DFT results

Formula  Symmetry  Case  Method  Result
(001)-oriented gamma-TiCu surface  -  Cu-terminated, with Ti beneath  DFT-r2SCAN  outer atoms move out from slab middle (Cu) 0.04 Å
(110)-oriented A15 Mo3Ge surface  -  terminated by a half-occupied layer of Ge, with Mo beneath  DFT-r2SCAN  outer atoms move out from slab middle (Ge) -0.12 Å
(11-20)-oriented CaCo2F6 surface  P-31m, trigonal  terminated by 2 F, with F beneath  r²SCAN+U  outer atoms move out from slab middle (F) -0.11 Å
CsAl(NH2)4  P4/n  (001) surface, ending in 4 H over Cs  r²SCAN+rVV10  outer atoms move out from slab middle (H) -0.03 Å
(01-12)-oriented Zr2NiAl3 surface  R-3m, rhombohedral  terminated by a half-occupied layer of Al, with Zr beneath  DFT-r2SCAN  outer atoms move out from slab middle (Al) -0.12 Å
Zr5AlPb2  I4/mcm  (101) surface, ending in Zr over Pb  DFT-r2SCAN  outer atoms move out from slab middle (Zr) -0.34 Å
(40-1)-oriented Ta2PdS6 surface  C2/m, monoclinic  S-terminated, with S, Ta, S and Pd beneath  r²SCAN+rVV10  outer atoms move out from slab middle (S) -0.66 Å
(100)-oriented LiBa2ReN4 surface  P21/m, monoclinic  terminated by 2 N, with Ba beneath  DFT-r2SCAN  outer atoms move out from slab middle (N) -0.16 Å
Ca2PO3N  Pnma  (100) surface, ending in CaN over half a plane of O, P and Ca  DFT-r2SCAN  outer atoms move out from slab middle (Ca) 0.03 Å; outer atoms move out from slab middle (N) -0.26 Å
(10-1)-oriented PdAuSe4 surface  P2/m, monoclinic  terminated by a half-occupied layer of Pd, with Se beneath  DFT-r2SCAN  outer atoms move out from slab middle (Pd) -2.33 Å
BaIn2As2  P2/m  (10-1) surface, ending in In over In and In  r²SCAN+rVV10  outer atoms move out from slab middle (In) 0.17 Å
(001)-oriented Sc2RuAg3 surface  P4/mmm, tetragonal  terminated by a half-occupied layer of Ag, with Ag and Sc beneath  DFT-r2SCAN  outer atoms move out from slab middle (Ag) -0.30 Å